r2SCAN run on scandium sesquiselenide (Sc2Se3) (space group No. 148) finished: electron effective mass in the ab plane = 0.95 m_e, electron effective mass along the c axis = 3.5 m_e
r2SCAN+rVV10 run on Cs3SbO3 (space group No. 198) finished: elastic modulus c11 = 28.6 GPa, elastic modulus c12 = 19.8 GPa, elastic modulus c44 = 12.4 GPa
HSE06 run on AgMg(SO4)2 (space group No. 2) finished: largest absolute integrated magnetization in any Ag atomic sphere = 0.48 μ_B
HSE06 run on Li4PrEr3Te8 (space group No. 166) (remark: 4f levels left out) finished: theoretical band gap = 1.51 eV